First-principles data

formula; space group; theory; remark; energy of the lowest plasmon for the best-conducting or the mean polarisation [eV]
NbTiBiCaO₆; No. 146; r²SCAN, for the best-conducting or the mean polarisation; above a zero of ε1 at 1.63 eV that is too damped to count; 11.92
Pd2CuSn; P4/mmm; r²SCAN, for the best-conducting or the mean polarisation; above a zero of ε1 at 3.59 eV that is too damped to count; 14.82